TlSrIO6 (P6322)
functional: r²SCAN
density: 6.16 g/cm³
cohesive energy: 3.66 eV/atom

GaAlP$_2$ (P$\bar{4}$m2, No. 115)
functional: r2SCAN+rVV10
density: 3.25 g/cm³
energy above competing phases: 4 meV/atom
cohesive energy: 4.08 eV/atom

Li$_2$FeO$_3$ (Cc, No. 9)
functional: r2SCAN+U
density: 3.90 g/cm³

PtSe (P42/mmc)
functional: r2SCAN+rVV10
density: 10.66 g/cm³
energy above competing phases: 49 meV/atom
cohesive energy: 4.75 eV/atom

rubidium tetrachloroferrate(III) (Cmcm, no. 63)
functional: r2SCAN+U+rVV10
magnetisation: 0.00 T
lead of parallel spins over the best other order: -157.3 meV per magnetic atom

InVMoO$_7$ (P6$_3$, No. 173)
functional: r²SCAN
density: 3.27 g/cm³
energy above competing phases: 14 meV/atom
cohesive energy: 5.44 eV/atom

FeNbCl$_6$ (P$\bar{1}$, No. 2)
functional: r2SCAN+U+rVV10
density: 3.34 g/cm³
energy above competing phases: 69 meV/atom

Ni$_{6}$MnMg (Fm$\bar{3}$m, No. 225)
functional: r²SCAN
net moment: 0.8 μB per atom

K$_2$PdTe (Cmcm, No. 63)
functional: r²SCAN
density: 4.14 g/cm³
cohesive energy: 2.84 eV/atom

Fe2(NH3)2O3 (R32)
functional: r²SCAN
density: 2.55 g/cm³
energy above competing phases: 20 meV/atom
cohesive energy: 4.03 eV/atom

LiAg$_2$BiNiO$_5$ (C2/m, No. 12)
functional: r2SCAN+U
energy of formation: -1.0 eV per atom

RbYO$_2$ (R$\bar{3}$m, No. 166)
functional: r2SCAN+rVV10
energy of formation: -3.0 eV per atom